Simulation summary

[HSE06-D3(BJ)//r2SCAN+rVV10] α-cristobalite SiO₂(101) slab with 4.9 single Si–OH groups per square nanometer of surface, reaction O-AlMe2* + H2O2 → O-AlMe(OMe)* + H2O (oxidant's insertion; following O-H* + AlMe3 → O-AlMe2* + CH4; the grafted Al is bonded to one O and one OH of the surface), 1.63 nm² cell: calculated pre-reaction bandgap of the thin slab with surface states included = 5.93 eV, position of the slab's highest filled level on the vacuum scale prior to the reaction step = -7.30 eV, pre-reaction slab LUMO (vs. vacuum) = -1.37 eV, calculated energy gap of the reacted thin slab including surface states once any gaseous product has left = 6.25 eV, E_HOMO (slab, vs. vacuum, after reaction, any gas product removed) = -7.61 eV, vacuum-referenced LUMO level of the slab after the step and desorption of any gaseous product = -1.36 eV
[r2SCAN+rVV10] amorphous Si3N4 with 4.3 NH2 and 4.3 NH per nm², reaction N-H* + InMe3 → N-InMe2* + CH4 (first ligand exchange), 1.16 nm² cell (remark: its edge-sharing tetrahedra may be unusually reactive; one patch of a glass that a learned potential made): calculated energy gap of the reacted thin slab including surface states once any gaseous product has left = 3.61 eV
[HSE06-D3(BJ)//r2SCAN+rVV10] Ge(111) with a single hydrogen atom chemisorbed on each first-layer germanium atom, etch step (*Ge)SiH(OH)2 + H2O(g) → *GeH + SiH(OH)3(g) (H2O breaking the last Si-Ge back bond), 1.25 nm² cell (remark: its k-points omit Γ, so the gap may be too wide): calculated pre-reaction bandgap of the thin slab with surface states = 1.82 eV, vacuum-referenced highest occupied eigenvalue of the slab prior to the step = -5.21 eV, E_LUMO (slab, before reaction, vs. vacuum) = -3.40 eV, calculated electronic gap of the thin slab model at the TS geometry, counting surface states = 1.79 eV, calculated thin-slab E_gap incl. surface states after reaction and desorption of any volatile product = 1.82 eV, highest occupied eigenvalue of the reacted slab, referenced to the vacuum level, with no gas-phase products present = -4.87 eV
[HSE06-D3(BJ)//r2SCAN+rVV10] (101̄0) face of AlN, otherwise bare, reaction In(CH3)2* → InCH3* + CH3* (decomposition of an adsorbed fragment; the group's CH3 moves to a surface Al atom that is three or more bonds from its site, and its In atom bonds to a surface N atom that is two bonds from its site) at two bonded surface atoms (Al-H and N-In(CH3)2), 1.23 nm² cell (remark: its k-points omit Γ, so the gap may be too wide): calculated pre-reaction bandgap of the thin slab with surface states included = 4.10 eV, position of the slab's highest filled level on the vacuum scale prior to the reaction step = -6.29 eV, pre-reaction slab LUMO (vs. vacuum) = -2.19 eV, calculated E_gap (thin slab, incl. surface states, products adsorbed) = 3.33 eV